Computed values

With PBE0-D3(BJ)/SMD//B3LYP-D4, we obtain for HF attack on Si(OH)3-CH2CH2SiH3 (a cluster representing SiC or SiCO) in water leading to Si–C cleavage (3 further explicit waters, etchant at 1 mol/L, a second alternative to the lowest path found, dissociative path) (remark: this method missed its lab check) an effective activation Gibbs energy at 25 °C (maximum rise above the lowest preceding minimum, reactants included) of 172.6 kJ/mol. Calculations on acid hydrolysis of the Si–O bond in the SiO2 cluster model Si(OSiH3)2Cl-OSiH3 by aqueous H3O⁺ (microsolvated by 3 additional waters, etchant at 1 mol L⁻¹, second alternative to the lowest-energy path found, associative mechanism) with ωB97M-V/C-PCM//B3LYP-D4 (remark: this method missed its lab check; probably too high, as the hydronium must stay beside the bond) yield an effective activation Gibbs energy at 25 °C (maximum rise above the lowest preceding minimum, reactants included) of 133.5 kJ/mol. Calculations on the aqueous oxidation of the Si-H bond of Si(OSiH3)3-H (a cluster model of silicon's native oxide) by H2O2 with HCl (stepwise oxidation mechanism, with 3 additional explicit waters, etchant as a preformed complex at 1 M) with ωB97M-V/C-PCM//B3LYP-D4 (remark: this method missed its lab check) yield an effective activation Gibbs energy at 25 °C (maximum rise above the lowest preceding minimum, reactants included) of 128.6 kJ/mol and a log10 of the Eyring rate constant per bond (s⁻¹) at 25 °C and 1 M preassociated etchant of -9.7. Calculations on OH⁻ attack on a GeH2(SiH3)-SiH3 cluster representing SiGe with Ge–Si bond rupture in aqueous medium (reactants plus 3 explicit H2O, etchant conc. 1 M, direct non-adduct route) with ωB97M-V/SMD//B3LYP-D4 (remark: this method missed its lab check; ωB97M-V's barriers for Ge and SiGe are far above those from measured etch rates) yield an effective activation Gibbs energy at 25 °C (maximum rise above the lowest preceding minimum, reactants included) of 121.0 kJ/mol, a log₁₀(k_TST/s⁻¹) per bond (25 °C, [etchant] = 1 M) of -8.4 and a log_10 of the per-bond second-order Eyring rate constant (M⁻¹ s⁻¹) at 25 °C in the dilute limit of -8.4. With r²SCAN-D4/SMD//B3LYP-D4, we obtain for Si–Si bond cleavage in the SiGe cluster model Si(GeH3)2(OH)-SiH3 by HF2⁻ in aqueous solution (associative pathway, 3 additional explicit waters, etchant concentration 1 mol/L) (remark: this method missed its lab check) an effective activation Gibbs energy at 25 °C (maximum rise above the lowest preceding minimum, reactants included) of 75.3 kJ/mol and a log₁₀(k_TST/s⁻¹) per bond (25 °C, [etchant] = 1 M) of -0.4. With DLPNO-CCSD(T)/CBS//B3LYP-D4 plus ωB97M-V/SMD solvation, we obtain for water attack on Si(SiH3)3-H (a cluster analogue of silicon) with Si–H bond rupture in aqueous media (3 additional explicit water molecules, pure water, direct pathway without an adduct, not the lowest path found) (remark: this method missed its lab check) an effective activation Gibbs energy at 25 °C (maximum rise above the lowest preceding minimum, reactants included) of 166.7 kJ/mol. Calculations on OH⁻ attack on a Si(GeH3)F2-GeH3 cluster representing SiGe with Si–Ge bond rupture in aqueous medium (1 M etchant, 3 more waters treated explicitly, associative channel, distinct from the lowest-lying path found) with LC-ωPBE-D3(BJ)/SMD//B3LYP-D4 (remark: this method missed its lab check; rough, as a constrained structure stands in for a saddle; ωB97M-V's barriers for Ge and SiGe are far above those from measured etch rates) yield an effective activation Gibbs energy at 25 °C (maximum rise above the lowest preceding minimum, reactants included) of 46.6 kJ/mol. With LC-ωPBE-D3(BJ)/SMD//B3LYP-D4, we obtain for Si-N bond breaking by HF(aq) plus H3O⁺(aq) in SiCN modeled as a Si(CH2SiH3)(OH)2-NHSiH3 cluster (3 extra explicit H2O, [preassociated etchant] = 1 M, associative mechanism) (remark: this method missed its lab check; ωB97M-V's Si-N barriers are far below those from measured etch rates) an effective activation Gibbs energy at 25 °C (maximum rise above the lowest preceding minimum, reactants included) of 27.0 kJ/mol and a log10 of the Eyring rate constant per bond (s⁻¹) at 25 °C and 1 M preassociated etchant of 8.1. With r²SCAN-D4/SMD//B3LYP-D4, we obtain for the aqueous reaction of the F⁻ ion with B(OH)F-OSi(OH)3 (a cluster representing borosilicate glass) that breaks the B-O bond (associative pathway, 3 additional explicit waters, etchant concentration 1 mol/L) (remark: this method missed its lab check; rough, as its top isn't a saddle) an effective activation Gibbs energy at 25 °C (maximum rise above the lowest preceding minimum, reactants included) of 90.1 kJ/mol and a log₁₀(k_TST/s⁻¹) per bond (25 °C, [etchant] = 1 M) of -3.0. With ωB97M-V/C-PCM//B3LYP-D4, we obtain for the aqueous cleavage of the Si-N bond of Si(NH2)3-N(SiH3)2 (a cluster model of silicon nitride) by NH3 (3 further explicit waters, etchant at 1 mol/L, an alternative to the lowest path found, associative path) (remark: this method missed its lab check; ωB97M-V's Si-N barriers are far below those from measured etch rates) an effective activation Gibbs energy at 25 °C (maximum rise above the lowest preceding minimum, reactants included) of 137.7 kJ/mol. Calculations on In–Sb oxidation by Br2(aq) in InSb modeled as the InCl2(H2O)-SbH2 cluster (3 additional explicit water molecules, 1 M etchant, stepwise oxidation, alternative to the lowest pathway found) with r²SCAN-D4/SMD//B3LYP-D4 (remark: this method missed its lab check; rough, as a constrained structure stands in for a saddle; the vibrations don't confirm a saddle; the metal has fewer neighbors than in many solids, so may react far more easily than its film; the metal may hold too few waters; ωB97M-V's barriers on metals are below measured ones) yield an effective activation Gibbs energy at 25 °C (maximum rise above the lowest preceding minimum, reactants included) of 27.1 kJ/mol. Calculations on the aqueous cleavage of the Si-H bond of Si(OSiH3)(SiH3)(OH)-H (a cluster model of silicon with oxygen) by water (alt. to lowest path found, associative mechanism, pure H₂O, 3 additional explicit H₂O) with PBE0-D3(BJ)/SMD//B3LYP-D4 (remark: this method missed its lab check) yield an effective activation Gibbs energy at 25 °C (maximum rise above the lowest preceding minimum, reactants included) of 87.4 kJ/mol. Calculations on the aqueous cleavage of the Ge-Si bond of Ge(SiH3)(OH)2-SiH3 (a cluster model of SiGe) by HF with H3O⁺ (3 further explicit waters, etchant at 1 mol/L, its parts already together, an alternative to the lowest path found, associative path) with PBE0-D3(BJ)/SMD//B3LYP-D4 (remark: this method missed its lab check; ωB97M-V's barriers for Ge and SiGe are far above those from measured etch rates) yield an effective activation Gibbs energy at 25 °C (maximum rise above the lowest preceding minimum, reactants included) of 161.1 kJ/mol. Calculations on the aqueous cleavage of the Si-N bond of Si(OH)F2-NHSiH3 (a cluster model of silicon nitride) by HF2⁻ (3 further explicit waters, etchant at 1 mol/L, associative path) with DLPNO-CCSD(T)/CBS//B3LYP-D4 plus ωB97M-V/SMD solvation (remark: this method missed its lab check; ωB97M-V's Si-N barriers are far below those from measured etch rates) yield an effective activation Gibbs energy at 25 °C (maximum rise above the lowest preceding minimum, reactants included) of 25.6 kJ/mol and a log₁₀(k_TST/s⁻¹) per bond (25 °C, [etchant] = 1 M) of 8.3. With ωB97M-V/SMD//B3LYP-D4, we obtain for aqueous Si-N bond scission in Si(NHSiH3)(NH2)2-NHSiH3 (a cluster representing silicon nitride) by HF in the presence of H3O⁺ (3 more waters included explicitly, 1 mol dm⁻³ etchant with its components already associated, proceeds associatively, not by the lowest path found) (remark: this method missed its lab check; ωB97M-V's Si-N barriers are far below those from measured etch rates) an effective activation Gibbs energy at 25 °C (maximum rise above the lowest preceding minimum, reactants included) of 56.1 kJ/mol. Calculations on the aqueous cleavage of the Si-Si bond of SiH2-SiH2 in the ring SiH2(SiH2)3 (a cluster model of amorphous silicon) by HF (3 further explicit waters, etchant at 1 mol/L, an alternative to the lowest path found, associative path) with PBE0-D3(BJ)/SMD//B3LYP-D4 (remark: this method missed its lab check) yield an effective activation Gibbs energy at 25 °C (maximum rise above the lowest preceding minimum, reactants included) of 84.4 kJ/mol. With LC-ωPBE-D3(BJ)/SMD//B3LYP-D4, we obtain for the aqueous oxidation of the Si-Ge bond of Si(OSiH3)(GeH3)2-GeH3 (a cluster model of SiGe under its native oxide) by H2O2 (3 further explicit waters, etchant at 1 mol/L, multistep oxidation) (remark: this method missed its lab check; ωB97M-V's barriers for Ge and SiGe are far above those from measured etch rates) an effective activation Gibbs energy at 25 °C (maximum rise above the lowest preceding minimum, reactants included) of 121.9 kJ/mol and a log₁₀(k_TST/s⁻¹) per bond (25 °C, [etchant] = 1 M) of -8.6. Calculations on the aqueous oxidation of the Si-Si bond of SiH-Si across the dimer of a nine-atom cage cut from Si(100) and capped with H (a cluster model of silicon) by H2O2 (3 extra explicit H2O, [etchant] = 1 M, multistep oxidation pathway) with ωB97M-V/C-PCM//B3LYP-D4 (remark: this method missed its lab check) yield an effective activation Gibbs energy at 25 °C (maximum rise above the lowest preceding minimum, reactants included) of 127.4 kJ/mol and a log₁₀(k_TST/s⁻¹) per bond (25 °C, [etchant] = 1 M) of -9.5. Calculations on aqueous-phase germanium–oxygen bond cleavage by H3PO4 in germanium modeled as the GeH2(GeH3)–OH cluster (associative pathway, 3 additional explicit waters, etchant concentration 1 mol/L) with PBE0-D3(BJ)/SMD//B3LYP-D4 (remark: this method missed its lab check) yield an effective activation Gibbs energy at 25 °C (maximum rise above the lowest preceding minimum, reactants included) of 46.3 kJ/mol and a log₁₀(k_TST/s⁻¹) per bond (25 °C, [etchant] = 1 M) of 4.7. Calculations on the aqueous oxidation of the Si-H bond of SiH(SiH3)2-H (a cluster model of silicon) by H2O2 (3 further explicit waters, etchant at 1 mol/L, multistep oxidation) with ωB97M-V/SMD//B3LYP-D4 (remark: this method missed its lab check) yield an effective activation Gibbs energy at 25 °C (maximum rise above the lowest preceding minimum, reactants included) of 145.8 kJ/mol, a log₁₀(k_TST/s⁻¹) per bond (25 °C, [etchant] = 1 M) of -12.8 and a log_10 of the per-bond second-order Eyring rate constant (M⁻¹ s⁻¹) at 25 °C in the dilute limit of -12.8. With ωB97M-V/C-PCM//B3LYP-D4, we obtain for the aqueous cleavage of the Ge-Si bond of Ge(SiH3)(OH)2-SiH3 (a cluster model of SiGe) by F⁻ (1 further explicit water, etchant at 1 mol/L, an alternative to the lowest path found, associative path) (remark: this method missed its lab check; with so few waters the separated reactants lie too high, so the etchant seems too reactive; ωB97M-V's barriers for Ge and SiGe are far above those from measured etch rates) an effective activation Gibbs energy at 25 °C (maximum rise above the lowest preceding minimum, reactants included) of 101.7 kJ/mol. Calculations on acid hydrolysis of the Si–N bond in the SiCN cluster model Si(NH2)3-N(CH3)2 by aqueous H3O⁺ (1 M etchant, 3 more waters treated explicitly, associative channel, distinct from the lowest-lying path found) with ωB97M-V/SMD//B3LYP-D4 (remark: this method missed its lab check; ωB97M-V's Si-N barriers are far below those from measured etch rates) yield an effective activation Gibbs energy at 25 °C (maximum rise above the lowest preceding minimum, reactants included) of 37.9 kJ/mol. Calculations on the aqueous cleavage of the Si-C bond of Si(OH)3-CH=CH2 (a cluster model of a low-k film, as made or after a plasma) by water (3 further explicit waters, in pure water, direct path with no adduct) with ωB97M-V/C-PCM//B3LYP-D4 (remark: this method missed its lab check; a lower path may exist) yield an effective activation Gibbs energy at 25 °C (maximum rise above the lowest preceding minimum, reactants included) of 172.7 kJ/mol and a log₁₀(k_TST/s⁻¹) per bond (pure H₂O, 25 °C) of -17.5. With ωB97M-V/C-PCM//B3LYP-D4, we obtain for the hydrolytic scission of the Si–N linkage of SiF3-NHSiH3, a molecular model of silicon nitride, facilitated by F⁻ in aqueous medium (associative pathway, 3 additional explicit waters, etchant concentration 1 mol/L) (remark: this method missed its lab check; another path, with a much lower barrier, may be taken instead; ωB97M-V's Si-N barriers are far below those from measured etch rates) an effective activation Gibbs energy at 25 °C (maximum rise above the lowest preceding minimum, reactants included) of 73.0 kJ/mol and a log₁₀(k_TST/s⁻¹) per bond (25 °C, [etchant] = 1 M) of 0.0.